DFT results

triclinic C10H5Cl2NO2 [No. 2]; r2SCAN+rVV10; dE_g/dP: -119 meV/GPa; calculated dE_g/d ln V: 1.51 eV; calculated derivative of the smallest direct gap with respect to ln V: 1.51 eV; modulus of hydrostatic compression: 12.7 GPa
triclinic Mo2O11PbSe2 [No. 2]; r2SCAN+rVV10; dE_g/dP: -102 meV/GPa; calculated dE_g/d ln V: 3.47 eV; calculated derivative of the smallest direct gap with respect to ln V: 2.86 eV; modulus of hydrostatic compression: 33.9 GPa
monoclinic ordered TiPtGe0.5Si0.5 [No. 6]; r2SCAN; dE_g/dP: 4.3 meV/GPa; calculated dE_g/d ln V: -0.74 eV; calculated derivative of the smallest direct gap with respect to ln V: -0.80 eV; modulus of hydrostatic compression: 173 GPa
monoclinic Eu3O16P4Y [No. 8]; r2SCAN; dE_g/dP: 10.4 meV/GPa; calculated dE_g/d ln V: -1.35 eV; logarithmic volume derivative of the magnetic moment: 0.19; modulus of hydrostatic compression: 129 GPa